| Formula | Symmetry | Theory | Remark | Result |
|---|---|---|---|---|
| AuAlSe2 | I-42d | HSE | - | calculated Eg (direct) 1.172 eV; mh* (harmonic average over directions) 0.348 m_0 |
| Ge5Si4C3 | Pm | r²SCAN | - | average volume per atom 16.3 Å³ per atom |
| C7H9N | C2/c | HSE06+D3 | without LO-TO splitting | highest optical phonon frequency at Γ 3168 cm⁻¹ |
| BaPb3O4 | Cmmm | r²SCAN+rVV10 | doubtful | mh* (harmonic average over directions) 0.162 m_0 |